DFT results

Calculations on a (110) slab of ordered Sc0.5Al0.5N (t_film ≈ 8 Å, surface ∥ parent {100}_cubic, outermost Sc → Ga) with DFT (LDA) yield an average nearest-neighbor distance of 2.036 Å, a thickness d from the bottommost to the topmost atom of 6.492 Å and a substituent–host nearest-neighbor distance in the film of 2.029 Å.